hexagonal Zr10Ga3Bi3 (space group P-62m, No. 189) / DFT (LDA) / density of states within about 0.4 eV of the Fermi level: 0.682 states/eV per atom
hexagonal V2CrB6 (space group P6/mmm, No. 191), (10-10) face, 17.8 Å film / PBEsol+DMFT / largest lasting moment of a d shell in the paramagnet: 0.766 μB / largest instantaneous moment of a d shell: 2.025 μB / mass enhancement of the quasiparticles: 1.488
monoclinic SnGeBi2Se5 (space group Cm, No. 8) / rSCAN (remark: doubtful) / hole mass (harmonic mean over directions): 0.371 m_e
rhombohedral SbSeCl (space group R-3m, No. 166), freestanding sheet, 3 layers / rVV10 / mean electron mass: 0.19 electron masses